{"formula": "Hf3Pt2PdZnIn2(010) surface", "sg": "Amm2, orthorhombic", "case": "19.3 Å thick layer", "xc": "HSE03", "calculated band gap [eV]": 0.00}